Simulation summary

According to SOGGA, a (11-20) slab of intermetallic Mg2LaZn2Sn2 (slab thickness of about 9 Å, surface indexed in the ordered cell) has a work function Φ of 3.8 eV.

According to r²SCAN+rVV10, CrGeO4 (100) [I41md] (9.3 Å slab) has a work function Φ of 6.2 eV.

According to vdW-DF-C09, a (110) slab of intermetallic TiAg2Al (approx. thickness 8 Å, W instead of the outermost Ti) has a work function Φ of 4.4 eV.

According to vdW-DF-C09, intermetallic WPtNi (110) [I4mm] (7.7 Å slab) has a work function Φ of 4.7 eV.